DFT results

transition-state theory on ωB97M-V//r2SCAN+rVV10 run on methylated amorphous SiO2 with 2.8 Si-CH3/nm² and 1.4 OH/nm² (model of SiOCH), reaction O-H* + SiH3Cl → O-SiH2Cl* + H2, 1.45 nm² cell, gas at 10 Pa (remark: r2SCAN+rVV10 missed its lab check on sticking probabilities; one patch of a glass that a learned potential made; the slab may have a lower form; with estimated vibrations) finished: log10 of net reaction events per site per second at 150 °C, disregarding competing reactions = -13.2, log10 of net reaction events per site per second at 250 °C, disregarding competing reactions = -10.6, log10 of net reaction events per site per second at 350 °C, disregarding competing reactions = -8.8, log10 of net reaction events per site per second at 450 °C, disregarding competing reactions = -7.5
transition-state theory on optB88-vdW//r2SCAN+rVV10 run on bare W(110), reaction [CH2O]* + HfCp(NMe2)3 → NMe2* + [CH2O]Hf(C5H5)(NMe2)2* (HfCp(NMe2)3 = (cyclopentadienyl)tris(dimethylamido)hafnium) at a full inhibitor layer of trimethoxy(propyl)silane (bound by Si(nPr)(OMe)3 → SiC5H13O2* + CH2O* + ½ H2; 2.0 per nm²), 1.48 nm² cell, gas at 10 Pa (remark: not checked against measurements; from a constrained structure, not a true saddle; the final products' energy is unknown; with estimated vibrations) finished: log10 of net reaction events per site per second at 150 °C, disregarding competing reactions = -29.3, log10 of net reaction events per site per second at 250 °C, disregarding competing reactions = -25.1, log10 of net reaction events per site per second at 350 °C, disregarding competing reactions = -22.1
transition-state theory on r2SCAN+rVV10 run on a-HfO2 slab with 6.7 surface OH per nm², reaction MoCl5 → MoCl4* + Cl* at a full inhibitor layer of aniline (bound by aniline + OH* → C6H6N* + H2O; 4.2 per nm²), less one molecule per cell,, 1.19 nm² cell, gas at 10 Pa (remark: not checked against measurements; from a constrained structure, not a true saddle; in the adsorbed product the ligand only bridges to the surface; one patch of a glass that a learned potential made; the product can fall back, so it assumes a further step that takes 1 s; with estimated vibrations) finished: log10 of net reaction events per site per second at 250 °C, disregarding competing reactions = -5.2, log10 of net reaction events per site per second at 400 °C, disregarding competing reactions = -5.3, log10 of net reaction events per site per second at 550 °C, disregarding competing reactions = -6.9
transition-state theory on rev-vdW-DF2//r2SCAN+rVV10 run on clean molybdenum (110) surface, reaction [C5H14NSi]* + Mo(NtBu)2(NMe2)2 → NMe2* + [C5H14NSi]Mo(NtBu)2(NMe2)* (Mo(NtBu)2(NMe2)2 = bis(tert-butylimido)bis(dimethylamido)molybdenum) at a full inhibitor layer of (dimethylamino)trimethylsilane (bound by SiMe3(NMe2) → SiC5H14N* + ½ H2; 2.0 per nm²), 1.54 nm² cell, gas at 10 Pa (remark: not checked against measurements; the product can fall back, so it assumes a further step that takes 1 s; with estimated vibrations) finished: log10 of net reaction events per site per second at 150 °C, disregarding competing reactions = -11.1, log10 of net reaction events per site per second at 250 °C, disregarding competing reactions = -11.3, log10 of net reaction events per site per second at 350 °C, disregarding competing reactions = -12.6
transition-state theory on rev-vdW-DF2//r2SCAN+rVV10 run on a-Al2O3 slab with 7.2 surface OH per nm², reaction [CH3O3S]* + MoO2Cl2 → Cl* + [CH3O3S]MoO2Cl at a full inhibitor layer of methanesulfonic acid (bound by MeSO3H + OH* → CH3SO3* + H2O; 3.6 per nm²), 1.11 nm² cell, gas at 10 Pa (remark: not checked against measurements; from a constrained structure, not a true saddle; one patch of a glass that a learned potential made; the slab has a lower form; the true top may be higher; with estimated vibrations) finished: log10 of net reaction events per site per second at 250 °C, disregarding competing reactions = -3.8, log10 of net reaction events per site per second at 400 °C, disregarding competing reactions = -2.9, log10 of net reaction events per site per second at 550 °C, disregarding competing reactions = -2.3
transition-state theory on rev-vdW-DF2//r2SCAN+rVV10 run on bare Ru(0001), reaction Hf(NMe2)4 → C8H23HfN4* + H* (by C-H scission; Hf(NMe2)4 = tetrakis(dimethylamido)hafnium) at a full inhibitor layer of bis(dimethylamino)dimethylsilane (bound by SiMe2(NMe2)2 → SiC6H17N2* + ½ H2; 1.9 per nm²), 1.57 nm² cell, gas at 10 Pa (remark: not checked against measurements; assumes that the H is carried off; the inhibitors move aside, over an unknown barrier; with estimated vibrations) finished: log10 of net reaction events per site per second at 150 °C, disregarding competing reactions = -14.8, log10 of net reaction events per site per second at 250 °C, disregarding competing reactions = -13.3, log10 of net reaction events per site per second at 350 °C, disregarding competing reactions = -12.2
transition-state theory on r2SCAN+rVV10 run on pristine (100) surface of TiN, reaction SiMe2(nBu)(NMe2) → C8H20NSi* + H* (by C-H scission, with the H going to the surface's N; SiMe2(nBu)(NMe2) = butyl(dimethylamino)dimethylsilane), 1.16 nm² cell, gas at 10 Pa (remark: this method missed its lab check on sticking probabilities; crowded by its periodic images; the product can fall back, so it assumes a further step that takes 1 s; with estimated vibrations) finished: log10 of net reaction events per site per second at 150 °C, disregarding competing reactions = -9.6, log10 of net reaction events per site per second at 250 °C, disregarding competing reactions = -10.2, log10 of net reaction events per site per second at 350 °C, disregarding competing reactions = -11.4, log10 of net reaction events per site per second at 450 °C, disregarding competing reactions = -12.2
transition-state theory on optB88-vdW//r2SCAN+rVV10 run on clean cobalt (0001) surface, reaction HfCp(NMe2)3 → C11H22HfN3* + H* (by C-H scission; HfCp(NMe2)3 = (cyclopentadienyl)tris(dimethylamido)hafnium), 0.84 nm² cell, gas at 10 Pa (remark: r2SCAN+rVV10 missed its lab check on sticking probabilities; assumes that the H is carried off; crowded by its periodic images) finished: log10 of net reaction events per site per second at 150 °C, disregarding competing reactions = 4.1, log10 of net reaction events per site per second at 250 °C, disregarding competing reactions = 4.1, log10 of net reaction events per site per second at 350 °C, disregarding competing reactions = 4.0, log10 of net reaction events per site per second at 450 °C, disregarding competing reactions = 4.0
transition-state theory on HSE06-D3(BJ)//r2SCAN+rVV10 run on NH2/NH-terminated amorphous Si3N4 (4.3 NH2/nm², 4.3 NH/nm²), reaction [C5H7O2]* + MoCl5 → Cl* + [C5H7O2]MoCl4 at a full inhibitor layer of acetylacetone (enol) (bound by Hacac + NH2* → C5H7O2* + NH3; 3.4 per nm²), less one molecule per cell,, 1.16 nm² cell, gas at 10 Pa (remark: not checked against measurements; its edge-sharing tetrahedra may be unusually reactive; one patch of a glass that a learned potential made; the slab has a lower form; with estimated vibrations) finished: log10 of net reaction events per site per second at 250 °C, disregarding competing reactions = -22.1, log10 of net reaction events per site per second at 400 °C, disregarding competing reactions = -17.7, log10 of net reaction events per site per second at 550 °C, disregarding competing reactions = -14.8